Computed values

Formula; Space group; System; Functional; Remark; Result
indium gallium oxide (amorphous, 1 In per 1 Ga); -; "O atom (neighbours In at 2.17 Å (which has 5 O), In at 2.18 Å (4 O), In at 2.25 Å (6 O), In at 2.51 Å (6 O); 2.57 Å from the defect) at an O vacancy holding one H (charge +1; as H on metal; the missing O was bonded to 3 In; nearest metals In at 2.0 Å, In at 2.1 Å, In at 2.5 Å, Ga at 3.2 Å and In at 3.5 Å)"; LAK ΔSCF on r2SCAN geometries; "not checked against measurements; a learned potential made the glass; without the cell's charged background, about 0.2 eV higher per unit of positive charge"; O 1s XPS binding energy shift vs. the mean over O atoms in the defect-free film 0.08 eV
48° (-1 1 0 2)/(-1 1 0 0) asymmetric GB in hcp Ru; -; -; GGA-PBEsol; not checked against measurements; GBE 1.59 J/m²
5-coordinate surface site on α-AlF3(01-12); -; reaction Al(en)* + 3 F* → Al vacancy + AlF3(en)(g) (en = ethylenediamine) at a top Al atom (originally bonded to 5 F), surface unit cell of 1.92 nm²; ωB97M-V//r2SCAN+rVV10; not checked against measurements; desorption energy (E_des) of the etch product 6.64 eV
gaseous MoCl(NCMe)2; -; name: bis(acetonitrile)chloromolybdenum; binary-encounter-Bethe (BEB) theory on Hartree-Fock orbitals with an ωB97M-V threshold; "not checked against measurements; Hartree-Fock's electronic state may differ from DFT's"; "total electron impact ionisation cross-section at 50 eV 21.0 Å²; total electron impact ionisation cross-section at 70 eV 22.0 Å²; total electron impact ionisation cross-section at 100 eV 21.2 Å²; total electron impact ionisation cross-section at 200 eV 16.8 Å²; total electron impact ionisation cross-section at 500 eV 9.85 Å²; total electron impact ionisation cross-section at 1000 eV 5.97 Å²"
bare Si(100), with buckled dimers (p(2×2)); -; "O atom (in ClMoO2; bonded to Mo) of the adsorbed product of the step MoO2Cl2 → MoO2Cl* + Cl*, coverage 0.85 per nm²"; r2SCAN on r2SCAN+rVV10 geometries; "the product may have lower forms; less sure, as electrons probably drifted into a level that the hole pulls down"; "atoms-in-molecules (AIM) charge on O with the core vacancy present and its charge counted -0.51 e; Bader electrons gained by the adsorbate upon core-hole creation (overestimates the charge transfer) 0.63"
zinc blende GaAs; -; F incorporated on the As sublattice (F_As), charge 0, atom: As with 4 Ga at 2.47 to 2.50 Å, 3.9 Å from the defect; r²SCAN; -; "ground-state Bader charge of As -0.67 e; defect-induced change in the Bader charge on arsenic 0.00 e"
hydroxylated bixbyite In2O3(111), with 3.4 bridging OH per nm², after replacing 0.6 OH per nm² by Br; -; reaction OH(surface) + 1/2 Br2(g) → Br(surface) + 1/2 O2(g) + 1/2 H2(g), 1.78 nm² cell; rev-vdW-DF2//r2SCAN+rVV10; not checked against measurements; mean differential reaction energy over the range from zero to this coverage 0.82 eV
gas-phase dissociative ionization e⁻ + Ru(PMe3) → Ru⁺ + PMe3 + 2 e⁻; -; -; B2GP-PLYP-D3(BJ)//ωB97X-D3(BJ); "not checked against measurements; spin-contaminated; an atom's spin-orbit lowering may be too small"; thermochemical onset at 0 K 8.77 eV
F atom transfer from adsorbed SiFCH3 to the Si-terminated C54-TiSi2(111) surface, leaving SiCH3*; -; -; harmonic transition-state theory on r2SCAN+rVV10//rev-vdW-DF2; the same calculation in rev-vdW-DF2 missed its lab check on barriers; "log10 k_fwd (s⁻¹) at 200 °C 3.5; log10 k_fwd (s⁻¹) at 300 °C 5.1; log10 k_fwd (s⁻¹) at 400 °C 6.3; log10 kb (s⁻¹ per site, unit coverages) at 300 °C 8.3"
Sr and Hf co-doped wurtzite AlN (8.33% and 8.33% of cation sites, respectively); -; zero external stress, random alloy modelled by one Al40Sr4Hf4N48 SQS; r²SCAN; -; √(C33^D/ρ) 8.61 km s⁻¹
the gas-phase protolysis TaF5 + CH3CH(CH3)OH → Ta(CH3CH(CH3)O)F4 + HF; -; -; PBE0-D3(BJ)//ωB97X-D3(BJ); the same calculation in ωB97M-V missed its lab check on transition metals' reaction enthalpies; enthalpy change from reactants to products at 298 K -1.1 kJ/mol
a-In–Ga–Zn–O with cation ratio In:Ga:Zn = 1:1:2; -; "In atom (neighbours O at 2.11, 2.14, 2.16, 2.21, 2.27 and 2.29 Å; nearest metal Zn at 2.85 Å; 3.87 Å from the defect) at interstitial H (charge 0; as H on metal; nearest metals Zn at 1.7 Å, Zn at 2.3 Å, In at 2.7 Å, Ga at 2.7 Å and Zn at 3.0 Å)"; HSE06 on r2SCAN geometries; "a learned potential made the glass; this method's Ga and In couplings were 30 to 70% too small in two measured radicals; the isotropic part lacks core polarization; this form is never the stable one in HSE06"; "isotropic hyperfine interaction with the indium-115 nucleus -23.1 MHz; ¹¹⁵In hyperfine coupling tensor principal component (smallest in magnitude) -21.7 MHz; principal value of A(¹¹⁵In) with the second-largest magnitude -23.5 MHz; principal value of A(¹¹⁵In) with the largest magnitude -24.0 MHz"
reaction Al(CH3CH(CH2)CH3)Cl* → Al(CH3CH(CH2)CH3)* + Cl* on Al-terminated θ-CuAl2(001); -; -; RPBE//rev-vdW-DF2; this method puts whole depositions too far uphill; reaction energy for separately adsorbed reactants and products 0.13 eV
a-HfO2 with a surface OH coverage of 6.7 per nm²; -; reaction HfCp(OMe)3 → Hf(C5H5)(OMe)2* + OMe* (HfCp(OMe)3 = (cyclopentadienyl)trimethoxohafnium), 1.19 nm² surface unit cell, gas-phase pressure of 10 Pa; transition-state theory on r2SCAN+rVV10; "this method missed its lab check on sticking probabilities; a lower path may exist; one patch of a glass that a learned potential made; the product can fall back, so it assumes a further step that takes 1 s; with estimated vibrations"; "lg(r_net / s⁻¹) per site, competing pathways excluded, T = 150 °C -4.5; lg(r_net / s⁻¹) per site, competing pathways excluded, T = 250 °C -3.5; lg(r_net / s⁻¹) per site, competing pathways excluded, T = 350 °C -2.8; lg(r_net / s⁻¹) per site, competing pathways excluded, T = 450 °C -3.7"
molybdenum interstitial in amorphous Nb2O5; -; charge state +3, EF at midgap, averaged over the lowest-energy site of each cell; HSE06 on r2SCAN geometries; "not checked against measurements; a learned potential made the glass"; solution energy relative to an isolated Mo atom -8.40 eV
Al-Zr compound Al3Zr; Pm-3m; jump of one matrix aluminum atom into an adjacent vacant aluminum site, hop length 2.89 Å, hop vector (0.5, 0.5, 0) in units of the lattice vectors a, b, c; PBEsol + a wind-force scattering model; "the same calculation in r2SCAN missed its lab check; its sign is often wrong in transition metals"; electron-wind coefficient K = Z*_wind ρ for current along the jump (negative for a push along the electron flow) -39 μΩ·cm
[AsOCl(OH)]⁻ anion in water; -; trigonal-pyramidal geometry, singlet state; ωB97M-V/SMD//B3LYP-D4 with no outer waters; -; "IAO partial charge of As 1.19 e; IAO atomic charge of the chlorine ligand -0.60 e; IAO atomic charge of the oxido ligand -1.09 e; IAO partial charge of the OH ligand -0.49 e; maximum hydrogen IAO charge 0.385 e"
reaction MoO2Cl2* + SiH3* → MoO2Cl* + SiH3Cl* on the Si-terminated tetragonal MoSi2(112) surface; -; -; rev-vdW-DF2; "this method puts whole depositions too far uphill; the surface itself rearranges"; reaction energy for separately adsorbed reactants and products 0.13 eV
HF/Al3Ti(110) (Al-terminated); -; -; detailed balance with unit sticking on optB88-vdW//rev-vdW-DF2; the same calculation in rev-vdW-DF2 missed its lab check on binding energies; "log10(kd/s⁻¹) for desorption at 200 °C 10.7; log10(kd/s⁻¹) for desorption at 300 °C 11.1; log10(kd/s⁻¹) for desorption at 400 °C 11.3"
the aqueous reaction H2O + H8O6Si4 (SMILES O[Si]1(O)O[SiH2]O[SiH2]O[SiH2]O1) → Si(OH)3(OSiH2OSiH2OSiH2OH); -; undissociated molecules at 1 mol/L in pure water, no explicit solvent; ωB97M-V/C-PCM//B3LYP-D4; checked against only a few measurements; Gibbs free energy change for the reaction at 25 °C 27.3 kJ/mol
gaseous W(C6H6); -; name: (benzene)tungsten; B2GP-PLYP-D3(BJ)//ωB97X-D3(BJ); "the singlet is spin-contaminated, so the true gap may differ much; a ground state's spin is unsure"; singlet–triplet electronic energy gap (ES − ET) 0.15 eV
bare Pnma-NiSi(010) (shortest cell edge along b); -; "surface Si atom (bonded to 4 Ni and Si, and to O of the adsorbate; 0.1 Å above the adsorbate-free surface's top heavy atom) beside intact adsorbed COS, at a coverage of 0.89/nm²"; r2SCAN+rVV10; "the thin slab distorts; the surface is metastable, as it has a lower form"; "minimum Si–Ni bond length 2.27 Å; longest Si-Ni bond distance 2.41 Å; bond length d(Si-Si) 2.49 Å; length of the Si-O bond to the adsorbed species 1.79 Å"
a-SiO2 with a surface OH coverage of 4.1 per nm²; -; "reaction [C6H6N]* + MoO2Cl2 → Cl* + [C6H6N]MoO2Cl at a full inhibitor layer of aniline (bound by aniline + OH* → C6H6N* + H2O; 3.4 per nm²), less one molecule per cell,, 1.45 nm² surface unit cell, gas-phase pressure of 10 Pa"; transition-state theory on rev-vdW-DF2//r2SCAN+rVV10; "not checked against measurements; one patch of a glass that a learned potential made; the slab has a lower form; with estimated vibrations"; log10 of the first-order rate constant for reaction of the adsorbed species, in s⁻¹, at 400 °C 1.7
gas-phase dissociation SiMe3(NEt2) → SiMe3 + NEt2; -; -; CCSD(T)//ωB97X-D3(BJ); not checked against measurements; bond dissociation energy at 0 K 4.10 eV